DFT results

Calculations on W_Al substitutional defect at the coincidence-site interface of RuAl(110) and Ta-terminated WC-structured TaN(0001) (most stable site, solute coverage 1 atom per 1.51 nm², 6:10 coincidence cell, 24.7° rotation, TaN strained 1.6% and -0.5%) with r2SCAN (remark: an idealized interface, with no sites tried inside the TaN) yield a shortest W-Ru distance from the solute of 2.57 Å, a shortest W-Al distance from the solute of 2.91 Å, an atoms-in-molecules (AIM) charge of the W solute atom of 0.85 e and a Voronoi cell volume of the W solute of 13.7 Å^3.